Simulation summary

Cd3AlGa2Bi3Te3 (space group Cc) | r2SCAN+D4 | volume 33.2 Å³ per atom
MnPt3Ni4 (space group P4/mmm) | PET-OMat-S (machine-learned potential) (remark: not the ground state) | volume 13.0 Å³ per atom
K5H4F (space group R-3m) | PET-MAD-S 1.6 (machine-learned potential) | volume 21.4 Å³ per atom
YLuIn2O6 (space group P-3m1) | MACE-MPA-0 (machine-learned potential) | volume 14.3 Å³ per atom